Y<sub>4</sub>As<sub>3</sub>Bi in Cmmm, #65, with the lattice vectors of Y<sub>4</sub>Sb<sub>3</sub>Bi by MS-PBEl -> electronic density of states near the Fermi level (within about 0.2 eV) 0.092 states/eV per atom
WTi<sub>2</sub>S<sub>2</sub>Se<sub>4</sub> in P3m1, #156, -3% isotropic strain within the (0001) plane by r2SCAN+D3(BJ) -> strain-induced change in total energy 27.29 meV per atom, half-trace of the in-plane stress tensor (compression negative) -7.090 GPa
Rh<sub>3</sub>CoCu<sub>6</sub>Al<sub>2</sub> in Cm, #8 by hybrid DFT (HSE06) -> calculated bandgap energy 0.00 eV
AsPO4 in I41/a, at 6 GPa by HISS -> calculated minimum direct energy gap 5.378 eV
Ba<sub>4</sub>N<sub>2</sub>HCl in R-3m, #166 by MGGAC -> electron band mass 0.76 m_e
CdPtPd<sub>2</sub> in P4/mmm, #123 by DFT (PBEsol) -> softest optical mode frequency at q = 0 (negative if unstable) 120.1 cm⁻¹
Cs<sub>4</sub>HgP<sub>2</sub> in R-3m, #166 by DFT (r2SCAN) -> calculated minimum direct energy gap 1.322 eV
MnFeZrGe2 in I-4m2, #119, (110) biaxial strain, ε = +1% by CHGNet 0.3.0 (machine-learned potential) -> volume per atom 15.4 Å³/atom
ordered Zr<sub>2</sub>FePtSb<sub>0.5</sub>As<sub>1.5</sub> in C2, #5 by DFT (PBEsol) -> volume per atom 18.2 Å³/atom
CrPd<sub>2</sub> in P2<sub>1</sub>/m, #11, +1.2% isotropic strain within the (001) plane by DFT (PBEsol) -> calculated bandgap energy 0.00 eV
HfNbPtS<sub>6</sub> in P3m1, #156 by DFT (LDA) -> formation energy per atom -1.19 eV atom⁻¹
BiAs<sub>7</sub>S<sub>12</sub> in Pm, #6 by HSE06+D3(BJ) -> calculated bandgap energy 1.57 eV
Ga7N3Sb2As2 in P1 by PBEsol+D3 (remark: doubtful: it includes the strain energy of another functional's geometry) -> formation energy per atom -0.15 eV atom⁻¹
BaCa<sub>2</sub>Pb in Cmcm, #63 by AM05 -> electronic density of states near the Fermi level (within about 0.2 eV) 0.548 states/eV per atom, Voigt–Reuss–Hill shear modulus 12.93 GPa, Hill-averaged Young's modulus 32.72 GPa, ν (Hill average) 0.265, longitudinal wave speed c<sub>L</sub> in a polycrystal 3.003 km/s, shear sound speed (polycrystalline) 1.699 km/s
SrSn<sub>3</sub>Ti<sub>4</sub>O<sub>12</sub> in Amm2, #38, -1.5% axial strain along [010] at fixed cross-section by DFT (PBEsol) -> strain-induced change in total energy 2.159 meV per atom, stress along the uniaxial loading direction (positive for tension) -3.152 GPa
WMn<sub>2</sub>Zn in P4/mmm, #123 by PET-OMat-S (machine-learned potential) (remark: without LO-TO splitting) -> highest phonon wavenumber at q = 0 (without LO–TO splitting) 236 cm⁻¹
PbGeSi in P-3m1, #164, -1.2% isotropic strain within the (0001) plane by DFT (r2SCAN) -> cell parameter a 3.745 angstrom, lattice constant c 13.30 angstrom, density ρ 6.329 g/cm3, mean nearest-neighbour (NN) spacing 2.502 angstrom, d<sub>min</sub>(Pb–first shell) 2.800 angstrom, largest Pb–ligand distance in the first coordination shell 2.800 angstrom
MnFe<sub>4</sub>Co<sub>4</sub>Ni in P4mm, #99, uniaxial strain ∥ [110]: +1.5% by DFT (PBEsol) -> electronic density of states near the Fermi level (within about 0.2 eV) 1.335 states/eV per atom, spin polarization near E<sub>F</sub> -2.04 %, highest spin magnetic moment among all atomic sites 2.316 Bohr magnetons, strain-induced change in total energy 0.946 meV per atom, stress along the uniaxial loading direction (positive for tension) 1.895 GPa
TiNb<sub>2</sub>Si<sub>2</sub> in P4/mbm, #127 by SCAN+rVV10 -> electronic density of states near the Fermi level (within about 0.2 eV) 0.258 states/eV per atom
Li<sub>5</sub>PO in P4/mmm, #123 by DFT (LDA) -> volume per atom 10.7 Å³/atom
ordered Mg<sub>0.5</sub>Cd<sub>0.5</sub>BeSe<sub>2</sub> in P3m1, #156 by hybrid DFT (HSE06) -> volume per atom 22.0 Å³/atom
alpha-NbO<sub>2</sub> in I4<sub>1</sub>/a, #88, sheared by +2.4% between the [001] and [110] axes by r2SCAN+D3(BJ)-ATM -> strain-induced change in total energy 1.923 meV per atom, stress in shear 2.209 GPa
In2Al5As6P in R3m by DFT (r2SCAN) -> volume per atom 24.0 Å³/atom
TlPrCdSe<sub>3</sub> in Cmcm, #63, with the lattice vectors of CsPrCdSe<sub>3</sub> by DFT (PBEsol) -> magnetic moment 0.33 μB per atom